Simulation summary

Formula & Case & Theory & Remark & Spin density integrated over the atom's Voronoi cell [electrons] \\
\hline
baddeleyite-type hafnium(IV) oxide & Ca-F pair (CaHf–FO), charge 0, spin 1/2, on the O site with 3 Hf at a mean 2.08 Å, about C1 symmetry, nucleus: Hf with 7 O at 1.98 to 2.30 Å, 2.12 Å from the atom with the most spin & DD-PBE0 on HSE06 geometries & this charge is never the stable one & -0.011 \\